Simulation summary

Crystal & Symmetry & Theory & Remark & Mixing enthalpy with respect to Pmmn SrCu₂O₃ and Pmmn CdCu₂O₃ [meV per atom] \\
\hline
Cu₄CdSrO₆ & No. 25 & MACE-MPA-0 (machine-learned potential) & doubtful: the cell and its end members may not have kept one structure & 2.784 \\